* LiZrRuSb (space group F-43m): r2SCAN shifted to the HSE06 gap direct optical absorption coefficient α at λ = 589 nm 0.00 per μm, ideal PCE at 0.5 μm absorber thickness (direct transitions only) 9.8 %
* CsRbKBi (space group F-43m): r2SCAN+rVV10 shifted to the HSE06 gap direct optical absorption coefficient α at λ = 589 nm 20 per μm, ideal PCE at 0.5 μm absorber thickness (direct transitions only) 30.1 %